First-principles data

CCSD(T)//ωB97X-D3(BJ) run on the gas-phase dissociative ionization e⁻ + PtCl2(CO) → PtCl2⁺ + CO + 2 e⁻ (remark: not checked against measurements) finished: reaction threshold energy from thermochemistry at 0 K = 12.19 eV
ωB97M-V//ωB97X-D3(BJ) run on reaction H2O2(g) + e⁻ → HO2⁺(g) + H⁻(g) + e⁻, parent molecule: hydrogen peroxide (remark: not checked against measurements) finished: reaction threshold energy from thermochemistry at 0 K = 14.05 eV
ωB97M-V//ωB97X-D3(BJ) run on dissociative (e,2e) reaction of gas-phase RuCl(NH2) leading to neutral Ru(NH2) and the Cl⁺ ion (remark: not checked against measurements) finished: reaction threshold energy from thermochemistry at 0 K = 17.02 eV
CCSD(T)//ωB97X-D3(BJ) run on the gas-phase dissociative electron attachment e⁻ + InH2(NMe3) → InH(NMe3)⁻ (as loosely held pieces) + H (remark: not checked against measurements) finished: reaction threshold energy from thermochemistry at 0 K = 1.77 eV
CCSD(T)//ωB97X-D3(BJ) run on dissociative (e,2e) reaction of gas-phase SiBrI3 leading to neutral SiI3 and the Br⁺ ion (remark: not checked against measurements) finished: reaction threshold energy from thermochemistry at 0 K = 15.20 eV
CCSD(T)//ωB97X-D3(BJ) run on electron-impact ion-pair formation of Ge⁺ and Cl⁻ from gas-phase GeCl (remark: not checked against measurements) finished: reaction threshold energy from thermochemistry at 0 K = 8.24 eV
CCSD(T)//ωB97X-D3(BJ) run on gas-phase electron–Te(CF3)Cl collision process yielding the Te(CF3)⁺ fragment ion, a neutral Cl atom and 2 free electrons (remark: not checked against measurements) finished: reaction threshold energy from thermochemistry at 0 K = 11.75 eV
ωB97M-V//ωB97X-D3(BJ) run on reaction SbFBr2(g) + e⁻ → SbFBr⁺(g) + Br⁻(g) + e⁻ (remark: not checked against measurements) finished: reaction threshold energy from thermochemistry at 0 K = 7.90 eV
ωB97M-V//ωB97X-D3(BJ) run on gas-phase dissociative electron attachment e⁻ + IrCp(CO)(N2) → IrCp(N2)⁻ + CO (remark: not checked against measurements) finished: reaction threshold energy from thermochemistry at 0 K = 1.53 eV
PBE0-D3(BJ)//ωB97X-D3(BJ) run on gas-phase ion-pair formation e⁻ + Hf(NMe2)(OMe) → Hf(NMe2)⁺ + OCH3⁻ + e⁻ (remark: not checked against measurements) finished: reaction threshold energy from thermochemistry at 0 K = 9.48 eV
B2GP-PLYP-D3(BJ)//ωB97X-D3(BJ) run on gas-phase dissociative electron attachment e⁻ + BMe(NEtMe) → BMe + NEtMe⁻ (remark: not checked against measurements) finished: reaction threshold energy from thermochemistry at 0 K = 3.62 eV
r2SCAN-D4//ωB97X-D3(BJ) run on gas-phase ion-pair formation e⁻ + RhCp(CO)(PH3) → RhCp(CO)⁻ + PH3⁺ + e⁻ (remark: not checked against measurements) finished: reaction threshold energy from thermochemistry at 0 K = 10.17 eV
B2GP-PLYP-D3(BJ)//ωB97X-D3(BJ) run on gas-phase dissociative ionization e⁻ + GeCl2(OiPr) → GeCl(OiPr) + Cl⁺ + 2 e⁻ (remark: not checked against measurements) finished: reaction threshold energy from thermochemistry at 0 K = 14.71 eV
B2GP-PLYP-D3(BJ)//ωB97X-D3(BJ) run on dissociative electron attachment to gas-phase SnO(OH)2 forming OH⁻ and SnO(OH) (remark: not checked against measurements) finished: reaction threshold energy from thermochemistry at 0 K = 1.28 eV
PBE0-D3(BJ)//ωB97X-D3(BJ) run on gas-phase dissociative electron attachment e⁻ + BCl2(NHMe) → BCl(NHMe)⁻ + Cl (remark: not checked against measurements) finished: reaction threshold energy from thermochemistry at 0 K = 4.59 eV
r2SCAN-D4//ωB97X-D3(BJ) run on gas-phase dissociative ionization e⁻ + BHEt2 → BEt2 + H⁺ + 2 e⁻ (remark: not checked against measurements) finished: reaction threshold energy from thermochemistry at 0 K = 17.80 eV